Simulation summary

With PBEsol, we obtain for the (11-20) surface of Ce2NiSi3 (P-6m2) (6.0 Å film) an electronic density of states near the Fermi level (within about 0.2 eV) of 1.653 states/eV per atom.
Calculations on the WGeSi(110) surface (I4mm, tetragonal) (film thickness 9.2 Å) with vdW-DF (remark: doubtful: it includes the strain energy of another functional's geometry) yield a surface energy σ of 1.71 J/m2.
Calculations on the Pb$_2$SnSe$_3$(11$\bar{2}$0) surface (P$\bar{3}$m1, trigonal) (film thickness 4.3 Å) with r2SCAN yield a CBM depth below vacuum of 3.24 eV.
Calculations on a neutral O-site vacancy (site 1 of 2) in Mg$_2$GeSiO$_6$ (R3, rhombohedral) (40-atom cell, chemical potentials of the pure elements) with SevenNet-l3i5 (machine-learned potential) yield an energy of formation of 5.99 eV.